{"formula": "Sn6As5P", "sg": "Cm", "xc": "r2SCAN+rVV10", "density [g cm⁻³]": 5.621, "average distance from each atom to its closest neighbor [angstrom]": 2.623, "unit-cell edge length a [angstrom]": 16.42, "lattice constant b [angstrom]": 4.051, "c-axis lattice parameter [angstrom]": 10.04, "conventional unit-cell parameter β [deg]": 98.48}
{"formula": "Ir2BaO6", "sg": "P-31m, #162", "xc": "LDA", "electronic DOS in a window of about ±0.4 eV centered on the Fermi energy [states/eV per atom]": 0.618, "Voigt–Reuss–Hill shear modulus [GPa]": 33.11, "Hill-averaged Young's modulus [GPa]": 89.70, "stiffness matrix element C11 [GPa]": 218.5, "stiffness matrix element C12 [GPa]": 157.1, "stiffness matrix element C13 [GPa]": 62.45}
{"formula": "NiAs-type titanium arsenide", "sg": "P6_3/mmc, #194", "case": "external pressure of 6 GPa", "xc": "r2SCAN", "electrical resistivity at 300 K [μΩ cm]": 31.5}
{"formula": "Fe2Sr3O5", "sg": "Immm, #71", "case": "external pressure of 4 GPa", "xc": "r2SCAN", "longest Fe–neighbour distance in the first coordination sphere [angstrom]": 1.965, "volume change [%]": -3.963}